Simulation summary

monoclinic Co₃Ir₇ [#12], dilute Si solute
functional: r2SCAN
Si solution energy E_sol: -0.85 eV
solution energy of Si at the solubility limit: 0.85 eV
misfit volume of Si: 1.1 Å^3